At the HISS level, P on Si's site next to a vacancy of Si in α-quartz SiO2 (space group P3221) (net spin 0 μB at charge -1 and 1 μB at charge -2) (remark: a lower electronic state was found; one charge is never the lowest (negative U); one vibration describes it poorly; from an extrapolated curve; such values missed their lab check) shows a Huang–Rhys factor in charge state -2, starting from the geometry of charge state -1 of 240.
According to HISS, a substitutional N impurity at the O site in hafnium oxide (HfO₂) (space group Pca2₁) (O site surrounded by 3 Hf atoms averaging 2.10 Å away, m_tot(q = +1) = 0 μB, m_tot(q = 0) = 1 μB) (remark: a lower electronic state was found; one vibration describes it poorly; such values missed their lab check) has a Huang–Rhys factor in charge state +1, starting from the geometry of charge state 0 of 38, a ħω_eff, charge state q = +1, along the +1/0 configuration coordinate of 62 meV, a Huang–Rhys factor in charge state 0, starting from the geometry of charge state +1 of 120 and a ħω_eff, charge state q = 0, along the +1/0 configuration coordinate of 39 meV.